| Formula | Case | Functional | Remark | Si-Si distance in the transition state (breaking bond) [Å] | Magnitude of the transition state's imaginary frequency (rigid slab) [cm-1] | Net Bader charge on the adsorbate in the transition state [e] | Zero-point correction to the forward barrier [eV] |
|---|---|---|---|---|---|---|---|
| the reaction Si3H8* → SiH3SiH2* + SiH3* on Si-terminated Mo3Si(110) precovered with 3.7 PF3 per nm² | 1.35 nm² cell | rev-vdW-DF2 | the layer rearranges into a higher form than its reference, and a lower one may exist | 2.77 | 227 | -0.31 | -0.06 |
| reaction Si2Cl6* → 2 SiCl3* on Si-terminated PtSi(011) (axes b < a < c) precovered with 3.8 CH2CHCH2 per nm² | periodic surface cell of 1.58 square nanometres | rev-vdW-DF2 | the barrier may be too low, as DFT didn't follow the whole path; DFT didn't follow the whole path | 3.11 | 92 | -0.45 | -0.04 |
| surface step SiH3SiH2(ads) → SiH3(ads) + SiH2(ads) on RuSi(110) (CsCl type, Ru/Si termination) with 8.2 preadsorbed Si per nm² | periodic surface cell of 0.97 square nanometres | rev-vdW-DF2 | - | 3.04 | 13 | 0.27 | 0.00 |